Formula, Case, Method, Remark, Mean H-O ICOHP (added H bonded to 1 O) [eV], Mean H-O bond order ICOBI (added H bonded to 1 O)
"α-quartz SiO2(10-10) with 7.6 vicinal silanols per nm², after adsorbing 3.1 HF per nm²", 1.31 nm² surface cell, r2SCAN+rVV10, from a provisional projection, -9.22, 0.76
"hydroxylated α-Al2O3(1-102), with 4.1 terminal OH and 4.1 bridging OH per nm², after adsorbing 4.9 HCl per nm²", 1.22 nm² surface cell, r2SCAN+rVV10, from a provisional projection; the starting surface has a lower form, -8.75, 0.72
hexagonal La₂O₃(0001) + 3.3 HF/nm² (adsorbed on the bare surface), 1.20 nm² surface cell, r2SCAN+rVV10, "a rebuilt layer, which a real surface needn't reach; from a provisional projection", -9.41, 0.84